Task: estimate the r2SCAN, with faces that a learned potential relaxed and DFT didn't result for NdAuO<sub>2</sub> [P6<sub>3</sub>/mmc].
Answer: energy of formation of a 5 nm nanocrystal based on surface slabs optimised with an ML potential instead of DFT -2.145 eV/atom

Q: What does PBEsol give for Si: silicon with 1 B and 2 Sb added, and 2 Si removed, structure 91623d?
A: The E − E<sub>initial</sub> is -0.08 eV.